gaseous InF3(OMe2), name: (dimethyl ether)trifluoroindium
functional: binary-encounter-Bethe (BEB) theory on G0W0 levels//ωB97X-D3(BJ)
remark: not checked against measurements
total ionisation cross section σ$_{ion}$ for 15 eV electrons: 0.512 Å²
total ionisation cross section σ$_{ion}$ for 20 eV electrons: 3.00 Å²
total ionisation cross section σ$_{ion}$ for 30 eV electrons: 7.49 Å²
total ionisation cross section σ$_{ion}$ for 50 eV electrons: 12.3 Å²
total ionisation cross section σ$_{ion}$ for 70 eV electrons: 14.1 Å²
total ionisation cross section σ$_{ion}$ for 100 eV electrons: 14.7 Å²

gaseous BOCl, name: chlorooxoboron
functional: binary-encounter-Bethe (BEB) theory on G0W0 levels//ωB97X-D3(BJ)
remark: not checked against measurements
total ionisation cross section σ$_{ion}$ for 15 eV electrons: 0.258 Å²
total ionisation cross section σ$_{ion}$ for 20 eV electrons: 1.56 Å²
total ionisation cross section σ$_{ion}$ for 30 eV electrons: 3.56 Å²
total ionisation cross section σ$_{ion}$ for 50 eV electrons: 5.41 Å²
total ionisation cross section σ$_{ion}$ for 70 eV electrons: 5.92 Å²
total ionisation cross section σ$_{ion}$ for 100 eV electrons: 5.90 Å²

gaseous VOF3, name: trifluorooxovanadium
functional: binary-encounter-Bethe (BEB) theory on G0W0 levels//ωB97X-D3(BJ)
remark: not checked against measurements
total ionisation cross section σ$_{ion}$ for 15 eV electrons: 0.0460 Å²
total ionisation cross section σ$_{ion}$ for 20 eV electrons: 1.16 Å²
total ionisation cross section σ$_{ion}$ for 30 eV electrons: 3.54 Å²
total ionisation cross section σ$_{ion}$ for 50 eV electrons: 6.14 Å²
total ionisation cross section σ$_{ion}$ for 70 eV electrons: 7.29 Å²
total ionisation cross section σ$_{ion}$ for 100 eV electrons: 7.88 Å²